Calculated properties

formula; symmetry; system; theory; remark; result
lead metaniobate; No. 146; under biaxial strain of +0.5% in the (0001) plane; DFT-PBE; doubtful; hole effective mass (harmonic mean over directions) 2.072 m₀
Rb2SeBr6; Fm-3m; on the lattice of K2SeBr6; PET-OMAD-S (machine-learned potential); -; "Hill-averaged shear modulus GH 8.39 GPa; Young's modulus (Voigt–Reuss–Hill average) 21.56 GPa; elastic modulus C11 24.28 GPa; elastic modulus C12 12.88 GPa; elastic modulus C44 10.87 GPa; Poisson's ratio (Hill) 0.285"
CeRhCd2In3; No. 115; -; revTPSS; -; "D(E) averaged from about 0.2 eV below to about 0.2 eV above EF 0.911 states/eV per atom; electron spin polarization in an energy window around EF 52.26 %; highest spin magnetic moment among all atomic sites 0.751 μB"
Cs3RbClI3; R-3m; -2% biaxial strain in the (10-10) plane; DFT-PBEsol; -; cell volume per atom 41.3 Å³/atom
ordered InSbSe0.5STe1.5; -; isolated sheet; DFT-PBEsol; -; E_vac − EF 5.09 eV
HfTi3AlN3; No. 164; +3.6% uniaxial strain parallel to [0001]; PET-OMat-S (machine-learned potential); -; cell volume per atom 12.2 Å³/atom
Ca2PtZn; No. 38; -; LAK; -; calculated E_gap 0.00 eV
Zr2MoN3; P-3m1; -; PET-OMAD-S (machine-learned potential); -; cell volume per atom 11.1 Å³/atom